r2SCAN+DMFT at 600 K with no U on the anions, paramagnetic, from the conductivity under 0.5 eV gives HfTi$_5$N$_5$ (space group C2/m) a DMFT plasma energy from the partial conductivity sum rule with a cutoff of 0.5 eV of 4.60 eV.
r2SCAN+DMFT at 600 K with U = 6 eV, J = 0.3 eV and a fixed double counting, paramagnetic, from the conductivity under 0.5 eV gives Mn$_5$Ga$_3$ (space group Cmmm) (u: 6.0, j: 0.3, double counting: fixed, bands: r2scan, kelvin: 600, wavelength: 5000) a DMFT plasma energy from the partial conductivity sum rule with a cutoff of 0.5 eV of 4.70 eV.
r2SCAN+DMFT at 600 K with a fixed double counting, paramagnetic, from the conductivity under 0.5 eV predicts that L21 Co$_2$MnAl (double counting: fixed, bands: r2scan, kelvin: 600, wavelength: 5000) has a DMFT plasma energy from the partial conductivity sum rule with a cutoff of 0.5 eV of 3.11 eV.
r2SCAN+DMFT at 600 K with a fixed double counting, paramagnetic, from the conductivity under 0.5 eV predicts that Ti$_2$Mn (space group I4/mmm) (double counting: fixed, bands: r2scan, kelvin: 600, wavelength: 5000) has a DMFT plasma energy from the partial conductivity sum rule with a cutoff of 0.5 eV of 4.30 eV.
r2SCAN+DMFT at 600 K with a fixed double counting, paramagnetic, from the conductivity under 0.5 eV predicts that MnFe$_4$Ge$_3$ (space group Pm) has a DMFT plasma energy from the partial conductivity sum rule with a cutoff of 0.5 eV of 3.36 eV.
r2SCAN+DMFT at 600 K with a fixed double counting, paramagnetic, from the conductivity under 0.5 eV predicts that ZrFe$_6$Ga$_6$ (space group Immm) has a DMFT plasma energy from the partial conductivity sum rule with a cutoff of 0.5 eV of 3.85 eV.
r2SCAN+DMFT at 600 K with a fixed double counting, paramagnetic, from the conductivity under 0.5 eV predicts that TiFe$_4$Ni$_{15}$ (space group P4/mmm) has a DMFT plasma energy from the partial conductivity sum rule with a cutoff of 0.5 eV of 4.63 eV.
r2SCAN+DMFT at 600 K with no U on the anions, paramagnetic, from the conductivity under 0.5 eV gives VO2(B) (space group C2/m) a DMFT plasma energy from the partial conductivity sum rule with a cutoff of 0.5 eV of 1.77 eV.
r2SCAN+DMFT at 600 K with a fixed double counting, paramagnetic, from the conductivity under 0.5 eV predicts that Co$_2$MnSn (space group Fm$\bar{3}$m) has a DMFT plasma energy from the partial conductivity sum rule with a cutoff of 0.5 eV of 3.21 eV.
r2SCAN+DMFT at 600 K with a fixed double counting, paramagnetic, from the conductivity under 0.5 eV gives GdFe$_4$Ga$_8$ (space group I4/mmm) a DMFT plasma energy from the partial conductivity sum rule with a cutoff of 0.5 eV of 3.95 eV.
r2SCAN+DMFT at 600 K with a fixed double counting, paramagnetic, from the conductivity under 0.5 eV gives Mn$_2$Fe$_3$Al$_4$ (space group I4/mmm) (double counting: fixed, bands: r2scan, kelvin: 600, wavelength: 5000) a DMFT plasma energy from the partial conductivity sum rule with a cutoff of 0.5 eV of 4.25 eV.
r2SCAN+DMFT at 600 K with a fixed double counting, paramagnetic, from the conductivity under 0.5 eV predicts that PrNdCo$_4$ (space group Pmmm) (double counting: fixed, bands: r2scan, kelvin: 600, wavelength: 5000) has a DMFT plasma energy from the partial conductivity sum rule with a cutoff of 0.5 eV of 3.23 eV.